Calculated properties

Crystal, Symmetry, Case, Functional, Remark, Result
BaPd2Al9, #191, "neutral Pd vacancy, 24 atoms per supercell", DFT-HSE06, -, density of states within about 0.4 eV of the Fermi level 0.278 states/eV per atom
La2Ir4CuGa3, #115, "neutral Ir vacancy (site 1 of 3), 30 atoms per supercell", r2SCAN+SOC, -, density of states within about 0.4 eV of the Fermi level 0.474 states/eV per atom
Ru2B3, #194, "Bi at the Ru position, sublattice concentration 1/16", DFT-PBEsol, -, density of states within about 0.4 eV of the Fermi level 0.304 states/eV per atom
Ti3SnC, #221, -, DFT-PBEsol, -, density of states within about 0.4 eV of the Fermi level 1.123 states/eV per atom; shear modulus (Hill average) 43.06 GPa; Young's modulus (Hill average) 118.7 GPa; elastic constant C11 218.1 GPa; elastic constant C12 134.2 GPa; elastic constant C44 43.82 GPa
Ti3Ir4In, #123, -, DFT-PBEsol, -, density of states within about 0.4 eV of the Fermi level 0.645 states/eV per atom
PtPd2Ge4, #166, "Au at the Pt position, sublattice concentration 1/4", BEEF-vdW, -, density of states within about 0.4 eV of the Fermi level 0.361 states/eV per atom
TaPt2Se4STe, Cm, -, HSE06+D3(BJ), -, density of states within about 0.4 eV of the Fermi level 0.203 states/eV per atom
Y2AuZn, #123, "neutral Au-on-Zn antisite defect, 32 atoms per supercell", DFT (LDA), -, density of states within about 0.4 eV of the Fermi level 0.753 states/eV per atom
TaNi4P2, P42/mnm, -, DFT-PBEsol, -, density of states within about 0.4 eV of the Fermi level 0.638 states/eV per atom; shear modulus (Hill average) 94.21 GPa; Young's modulus (Hill average) 250.3 GPa; elastic constant C11 350.6 GPa; elastic constant C12 171.4 GPa; elastic constant C13 199.0 GPa
Ca2Zn3, #127, -, v2-sregTM, -, density of states within about 0.4 eV of the Fermi level 0.702 states/eV per atom
TiRh6Al5, #65, "neutral Al vacancy (site 3 of 3), 36 atoms per supercell", r2SCAN-L, -, density of states within about 0.4 eV of the Fermi level 0.325 states/eV per atom
YRhGe, #62, -, DFT-r2SCAN, -, density of states within about 0.4 eV of the Fermi level 0.478 states/eV per atom
Rh3Al, #139, "Pb at the Al position, sublattice concentration 1/8", DFT (LDA), -, density of states within about 0.4 eV of the Fermi level 0.919 states/eV per atom
Nb2V3Fe, #194, -, DFT (LDA), -, density of states within about 0.4 eV of the Fermi level 1.041 states/eV per atom
Sr5Ag2Zn, Fmmm, -, r2SCAN+SOC, -, density of states within about 0.4 eV of the Fermi level 0.754 states/eV per atom
FeCo5Pt6, #123, "Mn at the Co position (site 2 of 3), doped with 20% manganese", DFT-HSE06, doubtful: it relaxed to a cell whose proportions differ from the given one's by over 8%, density of states within about 0.4 eV of the Fermi level 0.312 states/eV per atom; spin polarisation near the Fermi level -38.30 %; net spin moment of the cell 18.85 μB; largest spin moment on one atom 4.342 μB
Nb4GaTe6Se2, #44, "neutral Te-on-Se antisite defect, 26 atoms per supercell", MGGAC, "doubtful: the average over energy may be far from the value at the Fermi level itself, and can even change the other way", density of states within about 0.4 eV of the Fermi level 0.426 states/eV per atom
ordered Mg0.5Zn1.5Y, #164, "Sr at the Y position (site 3 of 3), sublattice concentration 1/12", SOGGA, -, density of states within about 0.4 eV of the Fermi level 0.529 states/eV per atom
NbPt3, #139, "Pd at the Pt position (site 1 of 2), doped with 3.7% palladium", vdW-DF3-opt2, -, density of states within about 0.4 eV of the Fermi level 0.565 states/eV per atom
TiNb2Ge6, C222, "neutral Nb vacancy, 36-atom cell", DFT-PBEsol, -, density of states within about 0.4 eV of the Fermi level 0.367 states/eV per atom
Ti3Pt2NiAl3, #189, -, DFT-HSE06, -, density of states within about 0.4 eV of the Fermi level 0.384 states/eV per atom; shear modulus (Hill average) 79.56 GPa; Young's modulus (Hill average) 206.8 GPa; elastic constant C11 291.2 GPa; elastic constant C12 111.5 GPa; elastic constant C13 140.8 GPa
NbIrCu4, #216, -, DFT-HSE06, "doubtful: the average over energy may be far from the value at the Fermi level itself, and can even change the other way", density of states within about 0.4 eV of the Fermi level 0.145 states/eV per atom
La2Pd3CuAl4, #115, "neutral Al-on-Pd antisite defect (4-fold site), 30 atoms per supercell", DFT-PBEsol, -, density of states within about 0.4 eV of the Fermi level 0.676 states/eV per atom
La8Rh5Co, I-4, "Ru substituting for Rh (site 1 of 2), 1 in 10", WC, -, density of states within about 0.4 eV of the Fermi level 0.607 states/eV per atom
Nb2W4C3N3, P3m1, "Ta substituting for Nb (next to 6 C), 25% Ta", DFT (LDA), -, density of states within about 0.4 eV of the Fermi level 0.273 states/eV per atom
Ta2WAlC2, P3m1, "Hf substituting for Ta (site 3 of 4), 1 in 16", DFT-PBEsol, "doubtful: the cells may differ in a second way, such as a distortion that only some of them made, so their differences needn't come from the stated change", density of states within about 0.4 eV of the Fermi level 0.353 states/eV per atom
WTi2C2Si, #194, "Sb at the Si position, sublattice concentration 1/8", DFT-r2SCAN, -, density of states within about 0.4 eV of the Fermi level 0.446 states/eV per atom
Sc2CuGa2, #127, "neutral Ga-on-Cu antisite defect, 30 atoms per supercell", HISS, -, density of states within about 0.4 eV of the Fermi level 0.404 states/eV per atom
AlBiS2, #12, "Sn at the Al position, sublattice concentration 1/8", rVV10, -, density of states within about 0.4 eV of the Fermi level 0.133 states/eV per atom
Sr2Ir4InGe3, #115, "neutral Ir vacancy (site 1 of 3), 30 atoms per supercell", DFT-HSE06, -, density of states within about 0.4 eV of the Fermi level 0.365 states/eV per atom
ordered Ba1.5Sr1.5Sn0.5Ge1.5Pb, #5, -, DFT-r2SCAN, -, density of states within about 0.4 eV of the Fermi level 0.369 states/eV per atom; energy of mixing from BaSrSnGe and BaSrPbGe in the Amm2 structure 0.155 meV/atom
Cu7Ge, #225, "Sn at the Ge position, sublattice concentration 1/4", DFT-HSE06, doubtful, density of states within about 0.4 eV of the Fermi level 0.228 states/eV per atom